Computed values

Q: What does GGA-PBEsol give for the nonpolar orthorhombic Pbcn polymorph of Hf0.5Zr0.5O2 at cation fractions of 6.25% Ba and 12.5% Ta (zero external stress, random alloy modelled by one Hf13Zr13Ta4Ba2O64 SQS) (remark: not checked against measurements)?
A: The smallest pseudocubic lattice constant is 4.959 Å, the pseudocubic lattice parameter bpc, with apc ≤ bpc ≤ cpc is 5.230 Å and the longest cell edge in the pseudocubic setting is 5.662 Å.

Task: estimate the r2SCAN+rVV10 result for polar orthorhombic (Pca21) ZrO2 with Ti on 12.5% of the cation sites (clamped to the polar phase's (111) plane at 0% biaxial strain, in its own lowest orientation, one quasi-random Zr28Ti4O64 cell) (remark: not checked against measurements).
Answer: smallest pseudocubic lattice constant 5.008 Å, pseudocubic lattice parameter bpc, with apc ≤ bpc ≤ cpc 5.054 Å and longest cell edge in the pseudocubic setting 5.267 Å

Task: estimate the LDA result for N-doped monoclinic Hf0.5Zr0.5O2 (P21/c) with N on 3.12% of anion sites and charge-compensating vacancies on 1.56% of O sites (film constrained in plane to the (111) net of the polar phase, biaxially strained by 0%, own lowest-energy orientation, alloy modeled by one Hf16Zr16O61N2 SQS) (remark: not checked against measurements; the monoclinic phase is strongly distorted).
Answer: smallest pseudocubic lattice constant 5.037 Å, pseudocubic lattice parameter bpc, with apc ≤ bpc ≤ cpc 5.136 Å and longest cell edge in the pseudocubic setting 5.329 Å

Q: What does r²SCAN give for La-substituted Pbca ZrO2 (antipolar orthorhombic), La/(all cations) = 6.25%, compensating O vacancy site fraction = 1.56% (film constrained in plane to the (001) net of the polar phase, biaxially strained by -3%, own lowest-energy orientation, alloy modeled by one Zr30La2O63 SQS) (remark: not checked against measurements)?
A: The smallest pseudocubic lattice constant is 4.946 Å, the pseudocubic lattice parameter bpc, with apc ≤ bpc ≤ cpc is 5.157 Å and the longest cell edge in the pseudocubic setting is 5.348 Å.

Task: estimate the LDA result for Ga-substituted Pbca ZrO2 (antipolar orthorhombic), Ga/(all cations) = 12.5%, compensating O vacancy site fraction = 3.12% (film constrained in plane to the (001) net of the polar phase, biaxially strained by -2%, own lowest-energy orientation, alloy modeled by one Zr28Ga4O62 SQS) (remark: not checked against measurements).
Answer: smallest pseudocubic lattice constant 4.902 Å, pseudocubic lattice parameter bpc, with apc ≤ bpc ≤ cpc 5.087 Å and longest cell edge in the pseudocubic setting 5.167 Å

Q: What does LDA give for (La, Nb):ZrO2, antipolar orthorhombic Pbca, La/(all cations) = 6.25%, Nb/(all cations) = 6.25% (film constrained in plane to the (001) net of the polar phase, biaxially strained by +2%, own lowest-energy orientation, alloy modeled by one Zr28La2Nb2O64 SQS) (remark: not checked against measurements)?
A: The smallest pseudocubic lattice constant is 4.933 Å, the pseudocubic lattice parameter bpc, with apc ≤ bpc ≤ cpc is 5.153 Å and the longest cell edge in the pseudocubic setting is 5.335 Å.

Task: estimate the LDA result for t-phase Hf0.25Zr0.75O2 (P42/nmc) with 3.12% Ba (cation-site basis) and 1.56% compensating O vacancies (O-site basis) (zero external stress, random alloy modelled by one Zr24Hf7BaO63 SQS) (remark: not checked against measurements).
Answer: smallest pseudocubic lattice constant 5.060 Å, pseudocubic lattice parameter bpc, with apc ≤ bpc ≤ cpc 5.061 Å and longest cell edge in the pseudocubic setting 5.106 Å

Task: estimate the r2SCAN+rVV10 result for aluminum and molybdenum co-doped tetragonal-phase Hf0.5Zr0.5O2 (P42/nmc), at 12.5% and 6.25% of cation sites, respectively (zero external stress, random alloy modelled by one Hf13Zr13Al4Mo2O64 SQS) (remark: not checked against measurements; the tetragonal cell is distorted, and is tetragonal only on average).
Answer: smallest pseudocubic lattice constant 5.020 Å, pseudocubic lattice parameter bpc, with apc ≤ bpc ≤ cpc 5.035 Å and longest cell edge in the pseudocubic setting 5.215 Å

Task: estimate the LDA result for Mg-substituted Pbca HfO2 (antipolar orthorhombic), Mg/(all cations) = 6.25%, compensating O vacancy site fraction = 3.12% (film constrained in plane to the (111) net of the polar phase, biaxially strained by -2%, own lowest-energy orientation, alloy modeled by one Hf30Mg2O62 SQS) (remark: not checked against measurements).
Answer: smallest pseudocubic lattice constant 4.931 Å, pseudocubic lattice parameter bpc, with apc ≤ bpc ≤ cpc 4.996 Å and longest cell edge in the pseudocubic setting 5.111 Å

Q: What does LDA give for antipolar orthorhombic (Pbca) HfO2 with Er on 6.25% of the cation sites and compensating vacancies on 1.56% of the O sites (clamped to the polar phase's (001) plane at +2% biaxial strain, in its own lowest orientation, one quasi-random Hf30Er2O63 cell) (remark: not checked against measurements)?
A: The smallest pseudocubic lattice constant is 4.900 Å, the pseudocubic lattice parameter bpc, with apc ≤ bpc ≤ cpc is 5.091 Å and the longest cell edge in the pseudocubic setting is 5.297 Å.

Q: What does LDA give for antipolar orthorhombic (Pbca) ZrO2 with Al on 6.25% of the cation sites and V on 6.25% of the cation sites (stress-free, one quasi-random Zr28Al2V2O64 cell) (remark: not checked against measurements)?
A: The smallest pseudocubic lattice constant is 4.935 Å, the pseudocubic lattice parameter bpc, with apc ≤ bpc ≤ cpc is 4.998 Å and the longest cell edge in the pseudocubic setting is 5.161 Å.

Task: estimate the LDA result for Sr-substituted Pbca HfO2 (antipolar orthorhombic), Sr/(all cations) = 6.25%, compensating O vacancy site fraction = 3.12% (film constrained in plane to the (001) net of the polar phase, biaxially strained by -2%, own lowest-energy orientation, alloy modeled by one Hf30Sr2O62 SQS) (remark: not checked against measurements).
Answer: smallest pseudocubic lattice constant 4.881 Å, pseudocubic lattice parameter bpc, with apc ≤ bpc ≤ cpc 5.102 Å and longest cell edge in the pseudocubic setting 5.203 Å